Task: estimate the r²SCAN on HSE06 geometries result for Mn on Hf's site in HfZrO4 [Pc] (polar orthorhombic phase, Hf and Zr in alternate (001) planes, charge -1, spin 2, about C1 symmetry, nucleus: Zr with 7 O at 2.04 to 2.25 Å, 3.37 Å from the atom with the most spin) (remark: hardly checked against measurements for such a metal; the isotropic part is numerically unsure by about 3 MHz; the isotropic part lacks core polarization; in a test radical the isotropic part was over 25% off the all-electron value).
Answer: isotropic ⁹¹Zr HFCC -1.61 MHz

Task: estimate the HSE06-D3//r²SCAN+rVV10 result for GaMe3 adsorbed on bare tetragonal SrTiO3(001), SrO-ended (intact molecule, surface coverage 0.83 nm^-2) (remark: not checked against measurements; the real surface's reconstruction is left out).
Answer: energy of adsorption, negative when adsorption is favorable -2.54 eV

Task: estimate the HSE06-D3(BJ)//r²SCAN+rVV10 result for the reaction Ge-O-H* + Sn(NMe2)4 → Ge-O-Sn(NMe2)3* + HNMe2 (next cycle's ligand exchange; following O-H* + GeCl4 → O-GeCl3* + HCl and then O-GeCl3* + H2O → O-GeCl2(OH)* + HCl and then O-GeCl2(OH)* + H2O → O-GeCl(OH)2* + HCl and then O-GeCl(OH)2* + H2O → O-Ge(OH)3* + HCl; the grafted Ge is bonded to one O of the surface) on OH-terminated α-cristobalite SiO2(101) with 4.9 OH nm⁻² as single silanols (in-plane supercell area of 1.63 nm²).
Answer: lowest unoccupied energy level of the product slab with respect to vacuum, without any gaseous by-product -1.42 eV

Q: What does HSE06 ΔSCF on r²SCAN+rVV10 geometries give for an F atom (bonded to C, and to Ti of the surface; one of 2 alike) of intact adsorbed hexafluorobutadiene on clean (101) face of TiO2 in the anatase structure (coverage = 0.86/nm2) (remark: not checked against measurements; at best metastable, as a reacted form is lower)?
A: The ΔEB(F 1s) relative to gas-phase C4F6, F bonded to C at 1.35 Å is -0.37 eV.

Q: What does PBEsol on HSE06+D3(BJ) geometries give for an S vacancy with added 2 F (charge -1; spin moment 1 μB; 0.7 Å into the monolayer MoS2 from the interface; nearest its centre are F at 1.6 Å, S at 2.0 Å and O at 2.1 Å) in a stack of a-SiO2-coated MoS2 monolayer (remark: atoms' shifts narrowly missed their lab check; one small model of the interface; includes a wider rearrangement of the stack; atoms move off their sites)?
A: The initial-state shift in the 2p binding energy of one sulfur atom caused by the defect centered 2.0 Å away is -0.28 eV, the initial-state shift in the 1s binding energy of one oxygen atom caused by the defect centered 2.1 Å away is -1.51 eV, the initial-state shift in the 3d binding energy of one molybdenum atom caused by the defect centered 2.6 Å away is -0.06 eV, the initial-state shift in the 2p binding energy of one sulfur atom caused by the defect centered 2.8 Å away is -0.30 eV, the initial-state shift in the 1s binding energy of one oxygen atom caused by the defect centered 2.8 Å away is -0.76 eV and the initial-state shift in the 2p binding energy of one sulfur atom caused by the defect centered 2.9 Å away is -0.30 eV.

Task: estimate the B3LYP-D4/C-PCM result for TS3 (aq.) for breaking the V-O bond of cluster VO(OH)2-OVO(OH)2 (modelling V2O5) with H2O2, its O-O bond intact (3 further explicit waters, etchant at 1 mol/L, a path on which the metal first binds the new group; at this point: H transfer).
Answer: length of the V–O bond to the leaving group 1.807 Å and imaginary frequency magnitude 99 cm^-1

Q: What does a mean-field microkinetic model on RPBE//rev-vdW-DF2 (worse than guessing on published processes) give for thermal ALD of Ni2Al3 on Al-terminated Ni2Al3(10-11) using Ni(PF3)4 and then Al(CH3)3 (doses: 10 Pa for 2 s then 100 Pa for 10 s, with 5 s purges) (remark: this model missed its lab check; saturation is unsure, as dense layers rebuild the surface; no growth of Ni2Al3; that may be false, as this functional puts deposition too far uphill)?
A: The net growth per cycle of aluminum at a deposition temperature of 100 °C is 0.00 atoms/nm² and the net growth per cycle of nickel at a deposition temperature of 100 °C is 0.00 atoms/nm².

Task: estimate the RPBE on rescaled r²SCAN geometries result for an unsupported (110) film with a thickness of 0.63 nm, made of platinum dialuminide [Fm-3m] (3-atomic-layer-thick film).
Answer: N(EF) 0.550 states/(eV atom)